Calculated properties

PW6B95-D3(BJ) on a saddle from the learned potential OrbMol-v2 gives the gas-phase protolysis IrClF5 + HCl → IrCl2F4 + HF (remark: not checked against measurements; DFT didn't confirm this saddle; strong spin-orbit coupling is left out) a transition-state electronic energy relative to the separated reactants (quartet path, step 1 of 2) of 18.8 kJ/mol.